Simulation summary

crystal  system  method  remark  result
tetragonal (P42/nmc) Hf0.5Zr0.5O2 with Be on 6.25% of the cation sites and compensating vacancies on 3.12% of the O sites  stress-free, one quasi-random Hf15Zr15Be2O62 cell  r2SCAN+rVV10  this method missed its lab check; functionals disagree widely  mean static permittivity (at fixed strain) 36.9; lowest principal static permittivity (at fixed strain) 19.2; middle principal static permittivity (at fixed strain) 43.7; highest principal static permittivity (at fixed strain) 47.7
monoclinic ZrO₂, space group P21/c, with La on 6.25% and Nb on 6.25% of cation sites  clamped to the polar phase's (001) plane at +2% biaxial strain, in its own lowest orientation, one quasi-random Zr28La2Nb2O64 cell  PBEsol  not checked against measurements  mean static permittivity (at fixed strain) 22.7; static permittivity normal to the film (at fixed strain, with its long axis in the film's plane and its twofold axis in the film's plane) 26.2; mean optical permittivity 5.36; lowest principal static permittivity (at fixed strain) 18.5; middle principal static permittivity (at fixed strain) 22.9; highest principal static permittivity (at fixed strain) 26.6
P21/c ZrO₂ with 12.5% of the cations replaced by Ti  clamped to the polar phase's (001) plane at 0% biaxial strain, in its own lowest orientation, one quasi-random Zr28Ti4O64 cell  PBEsol  not checked against measurements  mean static permittivity (at fixed strain) 23.2; static permittivity normal to the film (at fixed strain, with its long axis along the film's normal and its twofold axis in the film's plane) 18.3; mean optical permittivity 5.59; lowest principal static permittivity (at fixed strain) 17.8; middle principal static permittivity (at fixed strain) 25.5; highest principal static permittivity (at fixed strain) 26.4
P42/nmc tetragonal Hf₀.₅Zr₀.₅O₂, Gd on 6.25% of cation sites, compensating O vacancies on 1.56% of O sites  stress-free, one quasi-random Hf15Zr15Gd2O63 cell  PBEsol  the same calculation in r2SCAN+rVV10 missed its lab check; the cell is held, and may deform if free  mean static permittivity (at fixed strain) 52.4; lowest principal static permittivity (at fixed strain) 23.4; middle principal static permittivity (at fixed strain) 47.2; highest principal static permittivity (at fixed strain) 86.5